Computed values

HfO2:Ga (Pca2₁, 18.8% cation-site substitution, 4.69% of O sites vacant for charge balance), stress-free, one quasi-random Hf26Ga6O61 cell, uniform polarization reversal with oxygen crossing the cation planes, through Pbcm by r2SCAN+rVV10 (remark: not checked against measurements) → ΔEsw (switching barrier) 169.2 meV per formula unit, ΔE between final and initial polarization states, E_final − E_initial, with dopants kept on their original sites 6.7 meV per formula unit, spontaneous polarisation along c, taken as half the switched charge 83.2 μC/cm²
wurtzite GaN with 8.33% Lu on the cation sublattice, (0001) film at -3% biaxial strain, one quasi-random Ga44Lu4N48 cell, uniform polarization reversal through the layered hexagonal structure by DFT-PBEsol (remark: not checked against measurements) → ΔEsw (switching barrier) 601.4 meV per formula unit, ΔE between final and initial polarization states, E_final − E_initial, with dopants kept on their original sites 0.0 meV per formula unit, spontaneous polarisation along c, taken as half the switched charge 141.6 μC/cm²
zinc- and silicon-codoped wurtzite AlN, with 8.33% and 8.33% of cation sites occupied, respectively, (0001) film at -1% biaxial strain, one quasi-random Al40Zn4Si4N48 cell, uniform polarization reversal through the layered hexagonal structure by DFT (LDA) (remark: not checked against measurements) → ΔEsw (switching barrier) 503.3 meV per formula unit, ΔE between final and initial polarization states, E_final − E_initial, with dopants kept on their original sites 0.6 meV per formula unit, spontaneous polarisation along c, taken as half the switched charge 142.7 μC/cm²
wurtzite AlN with Mg on 16.7% of the cation sites and Ti on 16.7% of the cation sites, stress-free, one quasi-random Al32Mg8Ti8N48 cell, lowest unconstrained path found for polarization reversal in 48 formula units by r2SCAN+rVV10 (remark: not checked against measurements) → ΔEsw (switching barrier) 67.8 meV per formula unit
polar orthorhombic (Pca21) ZrO2 with Ca on 3.12% of the cation sites and compensating vacancies on 1.56% of the O sites, (111) film at -2% biaxial strain, one quasi-random Zr31CaO63 cell, uniform polarization reversal through the tetragonal structure by HSE06 on r2SCAN+rVV10 geometries (remark: not checked against measurements) → ΔEsw (switching barrier) 27.0 meV per formula unit
wurtzite GaN with 25% Gd on the cation sublattice, stress-free, one quasi-random Ga36Gd12N48 cell, lowest unconstrained path found for polarization reversal in 48 formula units by DFT-PBEsol (remark: not checked against measurements) → ΔEsw (switching barrier) 82.6 meV per formula unit
Hf0.5Zr0.5O2:Ca (Pca2₁, 3.12% cation-site substitution, 1.56% of O sites vacant for charge balance), (111) film at -2% biaxial strain, one quasi-random Zr16Hf15CaO63 cell, uniform polarization reversal with the polar and spacer layers swapping roles by DFT (r2SCAN) (remark: not checked against measurements) → ΔEsw (switching barrier) 41.3 meV per formula unit, ΔE between final and initial polarization states, E_final − E_initial, with dopants kept on their original sites 24.7 meV per formula unit, spontaneous polarisation along c, taken as half the switched charge 49.6 μC/cm²
wurtzite Ga0.75Sc0.25N with 2.08% La on the cation sublattice, stress-free, one quasi-random Ga35Sc12LaN48 cell, uniform polarization reversal through the layered hexagonal structure by DFT (r2SCAN) (remark: not checked against measurements) → ΔEsw (switching barrier) 280.9 meV per formula unit, ΔE between final and initial polarization states, E_final − E_initial, with dopants kept on their original sites 7.0 meV per formula unit, spontaneous polarisation along c, taken as half the switched charge 119.8 μC/cm²